Calculated properties

La₄Al₂O₉ [#14], at a temperature of 600 K by DFT (r2SCAN) => phonon frequency below which 50% of the heat is carried 42 cm⁻¹, phonon frequency below which 90% of the heat is carried 230 cm⁻¹
Li2TeO3 [C2/c], at 300 K by r2SCAN+rVV10 => phonon frequency below which 50% of the heat is carried 60 cm⁻¹, phonon frequency below which 90% of the heat is carried 250 cm⁻¹